DFT-PBEsol gives the (100) surface of MgZn3O4 (I4/mmm) (10.6 Å film) an ionization potential of 4.87 eV.

MS0 predicts that FeRb$_{2}$Se$_{2}$O$_{6}$ (#166) has a largest spin moment on one atom of 3.681 μB.

optB88-vdW predicts that silver substituting for magnesium in magnesium tantalum boride (MgTa$_{3}$B$_{8}$) (#191) (on 1 of 4 sublattice sites) has a density of states within about 0.4 eV of the Fermi level of 0.259 states/eV per atom.

PBEsol+DMFT gives lanthanum scandium ruthenium oxide (LaScRu$_{2}$O$_{6}$) (#146) a largest lasting moment of a d shell in the paramagnet of 0.771 μB, a largest instantaneous moment of a d shell of 1.451 μB and a mass enhancement of the quasiparticles of 2.352.

DFT-PBEsol predicts that a (11$\bar{2}$0)-oriented film of strontium copper arsenide (SrCuAs) (thickness t ≈ 8 Å (ordered-cell indices)) has a lattice constant a of 4.350 Å, a lattice constant b of 7.215 Å, a mean distance to the nearest neighbour of 2.551 Å and a height between the outermost atoms of 6.269 Å.

DFT-r2SCAN predicts that silver substituting for lead (site 4 of 4) in SnPb$_{4}$S$_{3}$Se$_{2}$ (#44) (on 1 of 12 sublattice sites) has a lattice constant a of 4.207 Å, a lattice constant b of 6.001 Å, a lattice constant c of 21.15 Å, a mean distance from the doped site to its 6 nearest neighbours of 2.943 Å and a change in volume per atom of -2.556 %.

BEEF-vdW gives the (110) surface of Y3Ru2Zn (P4/mmm) (4.8 Å film) a theoretical band gap of 0.00 eV.

DFT-PBEsol gives C substituting for N in U2N2Te (I4/mmm) (1 in 10) a lattice constant a of 3.830 Å, a lattice constant c of 12.35 Å, a mean distance from the doped site to its 4 nearest neighbours of 2.239 Å and a change in volume per atom of -0.053 %.